D022 Al3Hf(112) with 7.8 O atoms per nm², deposited at random and annealed, mean of 2 realizations, slab cross-section 116 Å² by r²SCAN + Boltzmann transport (remark: this method missed its lab check on pure metals) => diffuseness 1 - p of electron scattering (share of drift momentum lost, 0 if specular) 0.926, added resistivity times thickness per surface of a thick film (averaged over current directions) 24.56 μΩ cm nm, added resistivity times thickness per surface of a thick film (current along [11-1]) 29.63 μΩ cm nm, added resistivity times thickness per surface of a thick film (current along [1-10]) 19.48 μΩ cm nm
Si-terminated MnP-type IrSi(100) with a flat, clean surface, cut with its top layer 1.00 Å above the next (Ir) layer, primitive surface cell by PBEsol + SOC + Boltzmann transport (remark: the same calculation in r2SCAN missed its lab check on pure metals) => diffuseness 1 - p of electron scattering (share of drift momentum lost, 0 if specular) 0.182, added resistivity times thickness per surface of a thick film (averaged over current directions) 3.87 μΩ cm nm, added resistivity times thickness per surface of a thick film (current along [010]) 0.26 μΩ cm nm, added resistivity times thickness per surface of a thick film (current along [001]) 7.48 μΩ cm nm, diffuseness 1 - p of electron scattering (share of drift momentum lost, 0 if specular) (before relaxation) 0.107, added resistivity times thickness per surface of a thick film (if it were fully diffuse) 21.27 μΩ cm nm
fcc Cu(111) under a thin melt-quenched SiOCH layer, layer of 62 atoms per nm², mean of 2 samples, 89 Å² surface cell by LAK + Boltzmann transport (remark: the same calculation in r2SCAN missed its lab check; a learned potential made the layer) => diffuseness 1 - p of electron scattering (share of drift momentum lost, 0 if specular) 0.985, added resistivity times thickness per surface of a thick film 11.57 μΩ cm nm
bcc W(110) surface with one Ta adatom per surface cell, simulation cell covering 114 Å² of surface by PBEsol + SOC + Boltzmann transport (remark: the same calculation in r2SCAN missed its lab check) => diffuseness 1 - p of electron scattering (share of drift momentum lost, 0 if specular) 0.424, added resistivity times thickness per surface of a thick film (averaged over current directions) 6.69 μΩ cm nm, added resistivity times thickness per surface of a thick film (current along [001]) 8.10 μΩ cm nm, added resistivity times thickness per surface of a thick film (current along [1-10]) 5.27 μΩ cm nm, diffuse-scattering cross-section per defect 40.6 Å², rise in resistivity times thickness over the clean surface's, scaled to one defect per nm² 6.40 μΩ cm nm